1. Al1 N3 Sc1 Y1 (P3m1): PET-MAD-S 1.6 (machine-learned potential) GH 120.9 GPa, polycrystalline Young's modulus (Hill) 298.9 GPa, elastic stiffness constant C11 355.3 GPa, elastic stiffness constant C12 124.3 GPa, elastic stiffness constant C13 79.08 GPa, elastic stiffness constant C33 422.2 GPa
2. Hf3 Si5 W4 (Cm): PET-MAD-S 1.6 (machine-learned potential) GH 67.20 GPa, polycrystalline Young's modulus (Hill) 177.2 GPa
3. Co5 Fe2 Ni3 (P3m1): EAM (force field) GH 59.60 GPa, polycrystalline Young's modulus (Hill) 159.7 GPa, elastic stiffness constant C11 254.7 GPa, elastic stiffness constant C12 156.4 GPa, elastic stiffness constant C13 93.91 GPa, elastic stiffness constant C33 301.6 GPa
4. S1 Se2 Te1 Ti2 (P3m1): rVV10 GH 14.15 GPa, polycrystalline Young's modulus (Hill) 37.66 GPa, elastic stiffness constant C11 97.87 GPa, elastic stiffness constant C12 43.58 GPa, elastic stiffness constant C13 13.86 GPa, elastic stiffness constant C33 40.38 GPa
5. F6 K2 Mg1 Sn1 (C2/m): PET-OMat-S+D3(BJ) (machine-learned potential) GH 19.92 GPa, polycrystalline Young's modulus (Hill) 52.34 GPa, νH 0.314, longitudinal wave speed cL in a polycrystal 4.548 km/s, aggregate shear-wave velocity VS 2.368 km/s, Debye temperature from elastic constants 315.2 K
6. cubic germanium(II) sulfide (Fm-3m): rev-vdW-DF2 GH 50.45 GPa, polycrystalline Young's modulus (Hill) 120.6 GPa, ΔE relative to Pnma 44.77 meV per atom, νH 0.196, longitudinal wave speed cL in a polycrystal 5.511 km/s, aggregate shear-wave velocity VS 3.390 km/s
7. Al1 Ga1 Sb2 (P3m1): MACE-MPA-0 (machine-learned potential) GH 25.70 GPa, polycrystalline Young's modulus (Hill) 66.03 GPa, elastic stiffness constant C11 87.13 GPa, elastic stiffness constant C12 38.02 GPa, elastic stiffness constant C13 27.48 GPa, elastic stiffness constant C33 99.04 GPa
8. B3 In1 Sb4 (Pm): PET-MAD-S 1.6 (machine-learned potential) GH 45.38 GPa, polycrystalline Young's modulus (Hill) 112.9 GPa
9. C2 Ta1 Zr1 (P4/mmm): MACE-MPA-0 (machine-learned potential) GH 218.6 GPa, polycrystalline Young's modulus (Hill) 536.7 GPa, elastic stiffness constant C11 613.1 GPa, elastic stiffness constant C12 219.6 GPa, elastic stiffness constant C13 160.4 GPa, elastic stiffness constant C33 650.7 GPa
10. Zr2S3Se (P-3m1): GFN1-xTB (tight binding) (remark: doubtful: it relaxed to a cell whose proportions differ from the given one's by over 8%) GH 12.49 GPa, polycrystalline Young's modulus (Hill) 34.68 GPa, elastic stiffness constant C11 110.2 GPa, elastic stiffness constant C12 51.57 GPa, elastic stiffness constant C13 23.48 GPa
11. Cs2CuAlBr6 (P4/mmm): PET-OMAD-S (machine-learned potential) GH 15.00 GPa, polycrystalline Young's modulus (Hill) 37.47 GPa, elastic stiffness constant C11 54.46 GPa, elastic stiffness constant C12 20.69 GPa, elastic stiffness constant C13 15.37 GPa, elastic stiffness constant C33 27.47 GPa
12. Ga4As3N (P-43m): CHGNet 0.3.0 (machine-learned potential) GH 10.15 GPa, polycrystalline Young's modulus (Hill) 28.14 GPa, elastic stiffness constant C11 49.40 GPa, elastic stiffness constant C12 37.49 GPa, elastic stiffness constant C44 14.50 GPa, νH 0.387
13. Ga1 In2 Li4 Sb1 (R-3m): MACE-MPA-0 (machine-learned potential) GH 12.02 GPa, polycrystalline Young's modulus (Hill) 31.79 GPa, elastic stiffness constant C11 56.18 GPa, elastic stiffness constant C12 21.88 GPa, elastic stiffness constant C13 13.33 GPa, elastic stiffness constant C33 59.73 GPa
14. N7 Ti6 Zr1 (R-3m): PET-OMAD-S (machine-learned potential) GH 158.4 GPa, polycrystalline Young's modulus (Hill) 397.1 GPa, elastic stiffness constant C11 467.2 GPa, elastic stiffness constant C12 151.7 GPa, elastic stiffness constant C13 187.8 GPa, elastic stiffness constant C33 426.9 GPa
15. N2 Sc1 Y1 (P4/mmm): DFT (LDA) GH 149.2 GPa, polycrystalline Young's modulus (Hill) 357.8 GPa, elastic stiffness constant C11 393.1 GPa, elastic stiffness constant C12 103.3 GPa, elastic stiffness constant C13 96.24 GPa, elastic stiffness constant C33 404.7 GPa
16. Fe3 Ni5 Pt8 (Amm2): PET-OMat-S (machine-learned potential) GH 103.9 GPa, polycrystalline Young's modulus (Hill) 264.7 GPa